PET-OMat-S (machine-learned potential) predicts that TiIr₈ (No. 139) has a cell volume per atom of 14.6 Å³/atom.
OFR2 gives Ge substituting for As (Ge_As) in Ti₄N₂AsSb (No. 187) (sublattice concentration 1/4) a N(E) within ~0.4 eV of EF of 0.536 states/eV per atom.
DFT-r2SCAN gives Y2NiZn (Fm-3m) a cell volume per atom of 20.8 Å³/atom.
DFT-r2SCAN predicts that Cu substituting for Au (Cu_Au) in Au₃Ag₃Al₂ (No. 189) (sublattice concentration 1/9) has a substitution energy of 0.44 eV.
r²SCAN+D3(BJ)-ATM+SOC predicts that W substituting for Pd in B2 PdAl (Pm-3m) (1 in 16) (remark: doubtful) has a substitution energy of 2.39 eV.
DFT-r2SCAN predicts that Ti substituting for Zn (Ti_Zn) (site 2 of 2) in α-Zn₃V₂O₈ (sublattice concentration 1/6) has a net spin magnetization integrated over the cell of 2 μB and a maximum spin magnetic moment on a single atom of 0.648 μB.
DFT-r2SCAN predicts that Sc4HfN5 (Immm) has a lattice parameter along the a axis of 3.183 Å, a unit-cell parameter b of 4.492 Å, a c-axis lattice parameter of 15.93 Å, a density of 6.246 g/cm^3, an average distance from each atom to its closest neighbor of 2.231 Å and a separation of the closest pair of atoms of 2.223 Å.
DFT-PBEsol gives La3Fe2B2N3 (I4/mmm) a net magnetic moment μ of 0.23 Bohr magnetons per atom.
r²SCAN+SOC predicts that a neutral Ru vacancy (V_Ru) (next to 8 Ru, 2 Ta and 2 Ti) in TiTaRu₆ (No. 123) (relative to the pure elements, supercell of 32 atoms) (remark: doubtful: it includes the strain energy of another functional's geometry) has a ΔEf of 2.03 eV.
PBEsol+D3 predicts that neutral interstitial S (Sᵢ) in Cd₇ZnS₇Te (No. 160) (48 atoms per supercell) (remark: doubtful: the cell, or its vacuum, may be too small for this result) has a theoretical largest Eg near the Fermi energy of 0.368 eV and a theoretical E_gap (HOMO-LUMO) of 0.368 eV.
DFT-PBEsol predicts that Cu₂Ag₂TiTe₄ (No. 5) has an E_f of -0.25 eV per atom.
rev-vdW-DF2 predicts that neutral interstitial S (Sᵢ) in Pb₄SnS₅ (No. 12) (relative to the pure elements, supercell of 30 atoms) (remark: doubtful: it includes the strain energy of another functional's geometry) has a ΔEf of 1.86 eV.